Compound & Symmetry & Case & Method & Remark & Result \\
\hline
SiO2 on a 4H-SiC(1-100) substrate & - & O atom (bonded to 1 C at 1.18 Å; bonded to the added C; 2.0 Å into the amorphous SiO2 from the interface) at interstitial C (charge -1; spin moment 1 μB; 1.1 Å into the amorphous SiO2 from the interface) in a stack & PBEsol ΔSCF on HSE06 geometries & atoms' shifts narrowly missed their lab check; one small model of the interface; the mean of any spin-split line; includes a wider rearrangement of the stack; atoms move off their sites & core-level O 1s binding-energy shift (relative to the mean line inside the amorphous SiO2 without the defect) -0.79 eV \\
a-SiO2 between two Ru(0001) contacts (1.1 extra O/nm²) & - & O atom (bonded to 1 Si at 1.57 Å and 1 La at 2.19 Å with an angle of 148°; bonded to the added La; 3.7 Å into the amorphous SiO2 from the electrode's outer plane) at La on Si's site (2.8 Å into the amorphous SiO2 from the electrode's outer plane) in a stack & PBEsol ΔSCF on r2SCAN geometries & atoms' shifts narrowly missed their lab check; one small model of the interface & core-level O 1s binding-energy shift (relative to the same atom without the defect) -1.86 eV; initial-state part of the O 1s shift (relative to the same atom without the defect) -1.34 eV; final-state (screening) part of the O 1s shift (relative to the same atom without the defect) -0.52 eV \\
amorphous InGaO_x (In/Ga = 1/1) & - & O atom (neighbours In at 2.04 Å (which has 6 O), In at 2.08 Å (7 O), In at 2.10 Å (3 O); 2.97 Å from the defect) at an O vacancy with one H 2.5 Å away (charge -1; as H on metal; the missing O was bonded to 3 In; the metals nearest to the vacant site are In at 1.6 Å, In at 1.9 Å, In at 2.2 Å, Ga at 3.2 Å and In at 3.5 Å) & HSE06 ΔSCF on r2SCAN geometries & not checked against measurements; a learned potential made the glass; metals trap two of the electrons, and in HSE06 such forms are almost never as stable as charge +1; without the cell's charged background, about 0.2 eV higher per unit of positive charge & core-level O 1s binding-energy shift (relative to its element's mean in the defect-free film) -0.72 eV \\
a-Ga2O3 & - & O atom (of a hydroxyl; neighbours Ga at 1.88 Å (which has 4 O), Ga at 1.88 Å (5 O); H at 1.015 Å; 1.01 Å from the defect) at interstitial H (charge -1; as a hydroxyl; nearest metals Ga at 2.4 Å, Ga at 2.4 Å, Ga at 2.5 Å, Ga at 3.0 Å and Ga at 3.2 Å) & LAK ΔSCF on r2SCAN geometries & a learned potential made the glass; metals trap two of the electrons; without the cell's charged background, about 0.2 eV higher per unit of positive charge & core-level O 1s binding-energy shift (relative to its element's mean in the defect-free film) 1.58 eV \\
corundum (alumina) & - & (Ga_{Al} + Zr_{Al}) complex, charge -1, atom: O with 2 Al at 1.77 Å and 1 Zr at 2.05 Å, 2.1 Å from the defect & PBEsol ΔSCF on r2SCAN geometries & such values missed their lab check & core-level O 1s binding-energy shift (relative to the perfect crystal) -1.59 eV \\
amorphous HfO2/amorphous InGa3Zn2O8 heterostructure & - & O atom (bonded to 1 H at 1.00 Å and 3 Ga at 1.97 to 2.20 Å; bonded to the added H; 3.2 Å into the amorphous InGa3Zn2O8 from the interface) at Ti on Ga's site with added H (charge +2; 2.7 Å into the amorphous InGa3Zn2O8 from the interface) in a stack & PBEsol ΔSCF on HSE06 geometries & atoms' shifts narrowly missed their lab check; one small model of the interface; includes a wider rearrangement of the stack & core-level O 1s binding-energy shift (relative to the mean line inside the amorphous InGa3Zn2O8 without the defect) 0.89 eV; initial-state part of the O 1s shift (relative to the mean line inside the amorphous InGa3Zn2O8 without the defect) 0.54 eV; final-state (screening) part of the O 1s shift (relative to the mean line inside the amorphous InGa3Zn2O8 without the defect) 0.35 eV \\
SiO2/Si(001) & - & O atom (bonded to 2 Si at 1.61 to 1.66 Å with an angle of 135°; 3.6 Å from the defect's centre; 0.5 Å into the Si from the interface) at a Si dangling bond (backed by three Si, a model of the Pb1 centre) with Sb in place of the Si (charge 0; 0.3 Å into the Si from the interface) in a stack & PBEsol ΔSCF on HSE06 geometries & atoms' shifts narrowly missed their lab check; one small model of the interface; includes this model's interface dipole & core-level O 1s binding-energy shift (relative to the mean line inside the amorphous SiO2 without the defect) -1.45 eV; initial-state part of the O 1s shift (relative to the mean line inside the amorphous SiO2 without the defect) -0.10 eV; final-state (screening) part of the O 1s shift (relative to the mean line inside the amorphous SiO2 without the defect) -1.35 eV \\
amorphous InGaO_x (In/Ga = 3/1) & - & O atom (of those within 4 Å) whose 1s level changes most at an O vacancy holding one H (charge -1; with two electrons trapped on metals) & HSE06 ΔSCF on r2SCAN geometries & not checked against measurements; a learned potential made the glass; without the cell's charged background, about 0.2 eV higher per unit of positive charge; most sites may ionize in a larger cell; some sites aren't minima in HSE06; some sites include a lasting rearrangement of the glass; most sites are probably less stable than at charge +1 & core-level O 1s binding-energy shift (relative to its element's mean in the defect-free film, mean over 18 sites) -0.30 eV; core-level O 1s binding-energy shift (relative to its element's mean in the defect-free film, lowest of 18 sites) -0.93 eV; core-level O 1s binding-energy shift (relative to its element's mean in the defect-free film, highest of 18 sites) 0.47 eV; core-level O 1s binding-energy shift (relative to its element's mean in the defect-free film, mean over the 5 sites where it's bonded to 2 In and 1 Ga) -0.12 eV; core-level O 1s binding-energy shift (relative to its element's mean in the defect-free film, mean over the 7 sites where it's bonded to 3 In) -0.66 eV; core-level O 1s binding-energy shift (relative to its element's mean in the defect-free film, mean over the 3 sites where it's bonded to 3 In and 1 Ga) -0.07 eV \\
amorphous GaZnO_x (Ga/Zn = 2/1) & - & O atom (neighbours Ga at 1.86 Å (which has 4 O), Ga at 1.89 Å (4 O), Ga at 1.90 Å (4 O)), defect-free, melt-quenched sample 8 & r2SCAN ΔSCF & not checked against measurements; a learned potential made the glass & core-level O 1s binding-energy shift (relative to its element's mean in the defect-free film) 0.50 eV \\
amorphous mixed oxide of indium, gallium and zinc in the atomic proportions 1:4:1 & - & O atom (neighbours Ga at 1.85 Å (which has 5 O), Ga at 1.85 Å (5 O), In at 2.07 Å (5 O); 3.45 Å from the defect) at interstitial H (charge -1; as H on metal; nearest metals In at 1.8 Å, Ga at 2.2 Å, Ga at 2.5 Å, Ga at 2.7 Å and In at 2.8 Å) & r2SCAN ΔSCF & not checked against measurements; a learned potential made the glass; usually not the lowest form at this charge; includes a lasting rearrangement of the glass; without the cell's charged background, about 0.2 eV higher per unit of positive charge & core-level O 1s binding-energy shift (relative to its element's mean in the defect-free film) -0.15 eV \\
amorphous Al2O3/amorphous InGaZnO4 heterostructure & - & O atom (bonded to 1 H at 1.00 Å and 2 Ga at 1.80 to 2.00 Å; bonded to the added H; 2.4 Å into the amorphous InGaZnO4 from the interface) at an O vacancy with added 2 H (charge +4; 1.9 Å into the amorphous InGaZnO4 from the interface) in a stack & HSE06 ΔSCF & atoms' shifts narrowly missed their lab check; one small model of the interface; includes a wider rearrangement of the stack; atoms move off their sites; the passivant doesn't stay bonded at the defect & core-level O 1s binding-energy shift (relative to the same atom without the defect) 3.07 eV \\
AlN(0001) surface with three F atoms per four surface Al atoms & - & O atom (bonded to C, and to Al of the surface) of intact adsorbed acetylacetone (enol), surface concentration Γ = 1.00 nm⁻² & r2SCAN ΔSCF on r2SCAN+rVV10 geometries & not checked against measurements; the slab has an unscreened polarization field; a bond of the surface opens & core-level O 1s binding-energy shift (relative to O bonded to C in gaseous Hacac) 1.40 eV; initial-state part of the O 1s shift (relative to O bonded to C in gaseous Hacac) 2.51 eV; final-state (screening) part of the O 1s shift (relative to O bonded to C in gaseous Hacac) -1.11 eV \\
A-lanthanum oxide & - & Zr_{La} defect, charge -1, atom: O with 5 La at 2.48 to 2.81 Å, 3.4 Å from the defect & r2SCAN ΔSCF & such values missed their lab check & core-level O 1s binding-energy shift (relative to the same site in the perfect crystal) -0.30 eV; core-level O 1s binding-energy shift (relative to the mean over O's sites in the perfect crystal) -0.56 eV; initial-state part of the O 1s shift (relative to the same site in the perfect crystal) -0.27 eV; final-state (screening) part of the O 1s shift (relative to the same site in the perfect crystal) -0.03 eV \\
monoclinic hafnium oxide & P2_1/c, no. 14 & (Ba_{Hf} + H_{i}) complex, charge -1, atom: O with 1 H at 0.98 Å, 2 Hf at 2.16 to 2.20 Å, 1 O at 2.56 Å and 1 Ba at 2.61 Å, 1.0 Å from the defect & PBEsol ΔSCF on r2SCAN geometries & such values missed their lab check & core-level O 1s binding-energy shift (relative to the same site in the perfect crystal) 1.40 eV; core-level O 1s binding-energy shift (relative to the mean over O's sites in the perfect crystal) 1.16 eV \\
a-SiO2 between two W(110) contacts (1.8 extra O/nm²) & - & O atom (bonded to 1 Si at 1.66 Å and 3 W at 2.12 to 2.34 Å; 2.8 Å from the defect's centre; 1.5 Å outside the electrode's outer plane) at interstitial O (1.2 Å outside the electrode's outer plane) in a stack & LAK ΔSCF on r2SCAN geometries & atoms' shifts narrowly missed their lab check; one small model of the interface; the stack has a lower, rebuilt form; the shift's zero is unsure by a few tenths of an eV & core-level O 1s binding-energy shift (relative to the mean line 3 to 5.5 Å from the metal in the amorphous SiO2 without the defect) -0.78 eV \\
SiO2 on (110)-oriented Si0.75Ge0.25 strained to match the silicon lattice & - & O atom (bonded to 2 Si at 1.62 Å with an angle of 128°; 2.2 Å from the defect's centre; 5.3 Å into the amorphous SiO2 from the interface) at a Si dangling bond (backed by three O) with added Cl (charge 0; 4.6 Å into the amorphous SiO2 from the interface) in a stack & r2SCAN ΔSCF on HSE06 geometries & atoms' shifts narrowly missed their lab check; one small model of the interface & core-level O 1s binding-energy shift (relative to the same atom without the defect) 0.19 eV \\
amorphous InZnO_x (In/Zn = 2/1) & - & O atom (neighbours In at 2.08 Å (which has 5 O), In at 2.15 Å (6 O), In at 2.19 Å (6 O), In at 2.23 Å (6 O)), defect-free, melt-quenched sample 4 & HSE06 ΔSCF on r2SCAN geometries & not checked against measurements; a learned potential made the glass & core-level O 1s binding-energy shift (relative to its element's mean in the defect-free film) 0.08 eV \\
ZrO2/SiO2 (IL)/Si(001) & - & O atom (bonded to 2 Si at 1.64 Å with an angle of 149°; 1.6 Å from the defect's centre; at the Si/SiO2 interface at the channel's lower face) at a Si dangling bond (backed by two Si and one O) (charge 0; spin moment 1 μB; 0.5 Å into the Si from the Si/SiO2 interface at the channel's lower face) in a stack & HSE06 ΔSCF & atoms' shifts narrowly missed their lab check; one small model of the interface; the mean of any spin-split line & core-level O 1s binding-energy shift (relative to the mean line inside the amorphous SiO2 on the channel's upper face without the defect) -1.25 eV \\
amorphous phase of InGaZnO4 (3 K/ps quench) & - & O atom (neighbours Ga at 1.84 Å (which has 4 O), Ga at 1.85 Å (4 O), Zn at 2.06 Å (5 O); H at 2.27 Å; 2.27 Å from the defect) at an O vacancy with one H 2.9 Å away (charge -1; as H on metal; the missing O was bonded to 3 In; the metals nearest to the vacant site are In at 1.9 Å, In at 1.9 Å, In at 2.0 Å, Zn at 2.9 Å and Ga at 3.5 Å) & r2SCAN ΔSCF & not checked against measurements; a learned potential made the glass; metals trap two of the electrons, and in HSE06 such forms are almost never as stable as charge +1; includes a lasting rearrangement of the glass; without the cell's charged background, about 0.2 eV higher per unit of positive charge & core-level O 1s binding-energy shift (relative to its element's mean in the defect-free film) -0.09 eV \\
HZO & Pc, no. 7 & (N_{O} + Ta_{Hf}) complex, polar orthorhombic phase, Hf and Zr in alternate (001) planes, charge +2, on the O site with 2 Hf at 2.04 to 2.13 Å and 1 Zr at 2.17 Å, atom: O with 1 N at 1.55 Å, 1 Ta at 1.97 Å and 1 Zr at 2.23 Å, 1.5 Å from the defect & r2SCAN ΔSCF & such values missed their lab check & core-level O 1s binding-energy shift (relative to the same site in the perfect crystal) 2.43 eV; core-level O 1s binding-energy shift (relative to the mean over O's sites in the perfect crystal) 2.21 eV; initial-state part of the O 1s shift (relative to the same site in the perfect crystal) 2.61 eV; final-state (screening) part of the O 1s shift (relative to the same site in the perfect crystal) -0.18 eV \\
amorphous InGaO_x (In/Ga = 1/5) & - & O atom (of those within 4 Å) whose 1s level changes most at an O vacancy (charge +2) & HSE06 ΔSCF on r2SCAN geometries & not checked against measurements; a learned potential made the glass; without the cell's charged background, about 0.2 eV higher per unit of positive charge; some sites aren't minima in HSE06; most sites include a lasting rearrangement of the glass & core-level O 1s binding-energy shift (relative to its element's mean in the defect-free film, mean over the 6 sites where it's bonded to 1 In and 2 Ga) 0.26 eV \\
amorphous ZrO2/amorphous Al2O3 heterostructure & - & O atom (bonded to 3 Zr at 2.07 to 2.15 Å; 2.0 Å from the defect's centre; 3.9 Å into the amorphous ZrO2 from the interface) at an O vacancy (charge +2; 5.7 Å into the amorphous ZrO2 from the interface) in a stack & PBEsol ΔSCF on HSE06 geometries & atoms' shifts narrowly missed their lab check; one small model of the interface; includes a wider rearrangement of the stack & core-level O 1s binding-energy shift (relative to the same atom without the defect) 1.08 eV; initial-state part of the O 1s shift (relative to the same atom without the defect) 1.08 eV; final-state (screening) part of the O 1s shift (relative to the same atom without the defect) 0.00 eV \\
amorphous mixed oxide of indium, gallium and zinc in the atomic proportions 5:1:6 & - & O atom (neighbours Zn at 1.90 Å (which has 4 O), In at 2.13 Å (6 O), In at 2.17 Å (6 O), In at 2.40 Å (6 O)), defect-free, melt-quenched sample 7 & LAK ΔSCF on r2SCAN geometries & not checked against measurements; a learned potential made the glass & core-level O 1s binding-energy shift (relative to its element's mean in the defect-free film) -0.17 eV \\
amorphous HfO2/amorphous InGaZn4O7 heterostructure & - & O atom (bonded to 3 Zn at 1.94 to 2.08 Å and 1 In at 2.21 Å; 4.9 Å from the defect's centre; 3.3 Å into the amorphous InGaZn4O7 from the interface) at an O vacancy with added N (charge +2; spin moment 1 μB; 0.6 Å into the amorphous HfO2 from the interface) in a stack & PBEsol ΔSCF on HSE06 geometries & atoms' shifts narrowly missed their lab check; one small model of the interface; the mean of any spin-split line; includes a wider rearrangement of the stack & core-level O 1s binding-energy shift (relative to the mean line inside the amorphous InGaZn4O7 without the defect) 0.30 eV \\